Computed values

- monoclinic Ni₃GeSi₂ (space group #11): SevenNet-0 (machine-learned potential) lowest optical phonon at the zone centre (negative if imaginary) 90.24 cm⁻¹
- monoclinic Nb₂IrSi₂ (niobium iridium silicide) (space group #12), neutral interstitial hydrogen atom, 30-atom cell, chemical potentials of the pure elements: r2SCAN+SOC formation energy 0.1 eV
- rhombohedral Ba₈Sr₆Ir intermetallic (space group #148): PBEsol density of states within about 0.4 eV of the Fermi level 1.278 states/eV per atom, shear modulus (Hill average) 6.67 GPa, Young's modulus (Hill average) 16.66 GPa, elastic constant C11 23.55 GPa, elastic constant C12 6.30 GPa, elastic constant C13 3.63 GPa
- tetragonal CsNaPo (space group #129), (100) face, 10.7 Å thin film: HSE06 electron affinity 1.9 eV